First-principles data

With MACE-MPA-0+D3(BJ) (machine-learned potential), we obtain for CsLiSnCl6 (cesium lithium tin chloride) (space group No. 149) a c44 of 6.91 GPa, a ν_H of 0.306, a polycrystalline longitudinal sound velocity of 2.904 km/s, a S-wave velocity of the polycrystalline material of 1.535 km/s and a Debye temperature from elastic constants of 161.1 K.
Calculations on Cs3AgO (cesium silver oxide) (space group No. 194) with r²SCAN yield a c44 of 1.95 GPa, a ν_H of 0.275, a polycrystalline longitudinal sound velocity of 1.758 km/s, a S-wave velocity of the polycrystalline material of 0.980 km/s and a Debye temperature from elastic constants of 94.36 K.
With PBEsol, we obtain for In3Al2N2P3 (space group R3m) a c44 of 34.11 GPa, a ν_H of 0.311, an empirically predicted hardness H_V of 6.030 GPa, a polycrystalline longitudinal sound velocity of 5.686 km/s, a S-wave velocity of the polycrystalline material of 2.976 km/s and a Debye temperature from elastic constants of 370.6 K.
With PET-MAD-S 1.6 (machine-learned potential), we obtain for Ti5MoCu2 (space group I4/mmm) a c44 of 75.92 GPa, a ν_H of 0.345, a polycrystalline longitudinal sound velocity of 5.373 km/s, a S-wave velocity of the polycrystalline material of 2.613 km/s and a Debye temperature from elastic constants of 352.3 K.
Calculations on Zr6BSb2 (space group No. 189) with PET-OMat-S (machine-learned potential) yield a c44 of 77.10 GPa, a maximum phonon frequency at Γ (simulation cell) of 479.8 cm^-1, a ν_H of 0.265, a polycrystalline longitudinal sound velocity of 5.294 km/s, a S-wave velocity of the polycrystalline material of 2.992 km/s and a Debye temperature from elastic constants of 360.8 K.
Calculations on AgCuIn2Se4 (space group I-42m) with PET-OMAD-S (machine-learned potential) yield a c44 of 23.91 GPa, a ν_H of 0.369, a polycrystalline longitudinal sound velocity of 3.673 km/s, a S-wave velocity of the polycrystalline material of 1.675 km/s and a Debye temperature from elastic constants of 190.7 K.
With PET-OMat-S (machine-learned potential), we obtain for Ti2Fe3As2 (titanium iron arsenide) (space group No. 160) a c44 of 90.47 GPa and a ν_H of 0.281.
Calculations on Sr2NiF6 (strontium nickel fluoride) (space group No. 164) with HSE06 yield a c44 of 36.29 GPa, a maximum atom-resolved spin moment of 1.788 μ_B, a ν_H of 0.310, a polycrystalline longitudinal sound velocity of 5.155 km/s, a S-wave velocity of the polycrystalline material of 2.704 km/s and a Debye temperature from elastic constants of 384.6 K.
With PBEsol, we obtain for V2MoCr intermetallic (space group No. 225) a c44 of 43.87 GPa, a ν_H of 0.371, a polycrystalline longitudinal sound velocity of 6.409 km/s, a S-wave velocity of the polycrystalline material of 2.906 km/s and a Debye temperature from elastic constants of 414.9 K.
With PBEsol, we obtain for ordered MgSe0.5Te0.5 (space group No. 122) a c44 of 19.36 GPa, a ν_H of 0.357, a polycrystalline longitudinal sound velocity of 4.074 km/s, a S-wave velocity of the polycrystalline material of 1.919 km/s and a Debye temperature from elastic constants of 208.0 K.
With HSE06, we obtain for Ga2SiS (space group No. 122) a c44 of 50.50 GPa, a ν_H of 0.265, a polycrystalline longitudinal sound velocity of 5.738 km/s, a S-wave velocity of the polycrystalline material of 3.245 km/s and a Debye temperature from elastic constants of 385.4 K.
Calculations on Sr2TaO4 (strontium tantalum oxide) (space group No. 139) with MACE-MPA-0 (machine-learned potential) yield a c44 of 43.84 GPa, a ν_H of 0.315, a polycrystalline longitudinal sound velocity of 5.438 km/s, a S-wave velocity of the polycrystalline material of 2.826 km/s and a Debye temperature from elastic constants of 383.5 K.
With PET-MAD-S 1.6+D3(BJ) (machine-learned potential), we obtain for CsNaLi4Bi2 (space group P3m1) a c44 of 4.38 GPa, a maximum phonon frequency at Γ (simulation cell) of 375.6 cm^-1 and a ν_H of 0.229.
Calculations on Au5Zn4Al intermetallic (space group No. 123) with PET-MAD-S 1.6 (machine-learned potential) (remark: doubtful: it relaxed to a cell whose proportions differ from the given one's by over 8%) yield a c44 of 36.53 GPa and a ν_H of 0.436.
With MACE-MPA-0 (machine-learned potential), we obtain for CoPtNiAl intermetallic (space group No. 160) a c44 of 72.18 GPa, a ν_H of 0.323, a polycrystalline longitudinal sound velocity of 5.189 km/s, a S-wave velocity of the polycrystalline material of 2.654 km/s and a Debye temperature from elastic constants of 374.6 K.
Calculations on rutile MgF2 (space group No. 136) with HSE06 yield a c44 of 55.35 GPa, a ν_H of 0.272, a polycrystalline longitudinal sound velocity of 7.414 km/s, a S-wave velocity of the polycrystalline material of 4.151 km/s and a Debye temperature from elastic constants of 619.1 K. Experiment gives it a C44 of 55.2 GPa (single crystal, 298 K, ultrasonic pulse), a Poisson's ratio of 0.271 (polycrystal, 293 K, hot pressed), a longitudinal speed of sound of 7.41 km/s (rutile, polycrystal, 298 K, ultrasonic pulse), a transverse speed of sound of 4.14 km/s (rutile, polycrystal) and a Debye temperature of 535 K (tetragonal, single crystal).
With PBEsol, we obtain for MgRhSb (magnesium rhodium antimonide) (space group No. 216) a c44 of 38.22 GPa, a ν_H of 0.344, a polycrystalline longitudinal sound velocity of 4.726 km/s, a S-wave velocity of the polycrystalline material of 2.306 km/s and a Debye temperature from elastic constants of 285.8 K.
With SevenNet-0 (machine-learned potential), we obtain for TiTa2Ru5Al2 intermetallic (space group No. 123) a c44 of 54.31 GPa and a ν_H of 0.392.
Calculations on In2GaP2Sb (space group No. 119) with PET-MAD-S 1.6+D3(BJ) (machine-learned potential) yield a c44 of 34.47 GPa, a ν_H of 0.301, an empirically predicted hardness H_V of 4.263 GPa, a polycrystalline longitudinal sound velocity of 4.401 km/s, a S-wave velocity of the polycrystalline material of 2.346 km/s and a Debye temperature from elastic constants of 263.2 K.
With PET-OMat-S (machine-learned potential), we obtain for Pd4NiPt4 intermetallic (space group No. 139) a c44 of 72.71 GPa, a maximum phonon frequency at Γ (simulation cell) of 189.5 cm^-1, a Pd4Ni5–Pd4Pt5 mixing energy (I4/mmm endmembers as reference) of -13.18 meV/atom, a ν_H of 0.378, a polycrystalline longitudinal sound velocity of 4.153 km/s and a S-wave velocity of the polycrystalline material of 1.842 km/s.
Calculations on LiAlS2 (lithium aluminum sulfide) (space group No. 122) with PBEsol yield a c44 of 33.00 GPa, a ν_H of 0.313, a polycrystalline longitudinal sound velocity of 6.068 km/s, a S-wave velocity of the polycrystalline material of 3.164 km/s and a Debye temperature from elastic constants of 390.1 K.
With SevenNet-l3i5 (machine-learned potential), we obtain for Hf4CrN4 (space group I4/m) a c44 of 79.29 GPa, a maximum phonon frequency at Γ (simulation cell) of 451.2 cm^-1, a ν_H of 0.332, a polycrystalline longitudinal sound velocity of 4.787 km/s, a S-wave velocity of the polycrystalline material of 2.398 km/s and a Debye temperature from elastic constants of 347.2 K.
With GFN1-xTB (tight binding), we obtain for Ga4PAs2Sb (space group No. 82) a c44 of 37.22 GPa, a ν_H of 0.289, an empirically predicted hardness H_V of 4.411 GPa, a polycrystalline longitudinal sound velocity of 4.495 km/s, a S-wave velocity of the polycrystalline material of 2.447 km/s and a Debye temperature from elastic constants of 278.9 K.
Calculations on CsSnSb (space group P63mc) with PET-OMat-S (machine-learned potential) yield a c44 of 12.75 GPa, a ν_H of 0.301, a polycrystalline longitudinal sound velocity of 2.565 km/s, a S-wave velocity of the polycrystalline material of 1.368 km/s and a Debye temperature from elastic constants of 129.9 K.
With PET-OMAD-S (machine-learned potential), we obtain for CaPd12 intermetallic (space group No. 191) a c44 of 26.39 GPa and a ν_H of 0.387.
With PET-OMat-S (machine-learned potential), we obtain for Sc4AgCu (space group P4/mmm) a c44 of 44.87 GPa, a ν_H of 0.310, a polycrystalline longitudinal sound velocity of 4.734 km/s, a S-wave velocity of the polycrystalline material of 2.486 km/s and a Debye temperature from elastic constants of 300.2 K.
Calculations on YScVAsO8 (space group No. 119) with r²SCAN yield a c44 of 57.14 GPa, an Y2VAsO8–Sc2VAsO8 mixing energy (I-4m2 endmembers as reference) of 28.25 meV/atom, a ν_H of 0.320, a polycrystalline longitudinal sound velocity of 7.300 km/s, a S-wave velocity of the polycrystalline material of 3.754 km/s and a Debye temperature from elastic constants of 539.0 K.
With PET-OMat-S (machine-learned potential), we obtain for HfNb2CN2 (space group No. 107) a c44 of 100.6 GPa, a ν_H of 0.270, a polycrystalline longitudinal sound velocity of 6.887 km/s, a S-wave velocity of the polycrystalline material of 3.867 km/s and a Debye temperature from elastic constants of 567.8 K.
With PET-OMAD-S (machine-learned potential), we obtain for IrZnGa intermetallic (space group No. 189) a c44 of 51.74 GPa, a ν_H of 0.383, a polycrystalline longitudinal sound velocity of 4.199 km/s, a S-wave velocity of the polycrystalline material of 1.828 km/s and a Debye temperature from elastic constants of 252.9 K.
With MACE-MPA-0 (machine-learned potential), we obtain for SrCrNiP2 (strontium chromium nickel phosphide) (space group No. 119) a c44 of 20.90 GPa, a ν_H of 0.285, a polycrystalline longitudinal sound velocity of 4.387 km/s, a S-wave velocity of the polycrystalline material of 2.406 km/s and a Debye temperature from elastic constants of 306.2 K.
Calculations on Mo5Ag2 intermetallic (space group No. 139) with PET-OMat-S (machine-learned potential) yield a c44 of 75.88 GPa and a ν_H of 0.338.
Calculations on Hf4RuZn3 (space group P4/mmm) with PET-OMAD-S (machine-learned potential) yield a c44 of 76.06 GPa, a ν_H of 0.324, a polycrystalline longitudinal sound velocity of 4.042 km/s, a S-wave velocity of the polycrystalline material of 2.061 km/s and a Debye temperature from elastic constants of 266.3 K.